Within PBEsol, cubic Hf₂SrBaO₆ in Fm3̄m, no. 225 is found to have a relative energy taking the P4/mmm atomic ordering with 33% unlike-species pairs as zero of 3.794 meV atom⁻¹.

Within HSEsol, tetragonal Ti₂LaKO₆ in P4/mmm, no. 123 (P4/mmm order with 67% unlike pairs) (remark: doubtful: it includes the strain energy of another functional's geometry) is found to have a relative energy taking the P4/mmm atomic ordering with 33% unlike-species pairs as zero of 22.27 meV atom⁻¹.

tetragonal barium iron niobate in P4/mmm, no. 123 (P4/mmm order with 67% unlike pairs) was studied in WC (remark: doubtful: it includes the strain energy of another functional's geometry), where its relative energy taking the P4/mmm atomic ordering with 33% unlike-species pairs as zero equals 0.763 meV atom⁻¹.

tetragonal AgAuMg₆ in I4/mmm, no. 139 was studied in EAM (force field) (remark: doubtful), where its relative energy taking the P4/mmm atomic ordering with 33% unlike-species pairs as zero equals 0.346 meV atom⁻¹.

tetragonal CoMnHf₂ in I4mm, no. 107 was studied in PBE (remark: doubtful: it includes the strain energy of another functional's geometry), where its relative energy taking the P4/mmm atomic ordering with 33% unlike-species pairs as zero equals 10.24 meV atom⁻¹.

Within HSEsol, tetragonal BiBa₂ScO₆ in P4/mmm, no. 123 (P4/mmm order with 67% unlike pairs) (remark: doubtful: it includes the strain energy of another functional's geometry) is found to have a relative energy taking the P4/mmm atomic ordering with 33% unlike-species pairs as zero of -24.16 meV atom⁻¹.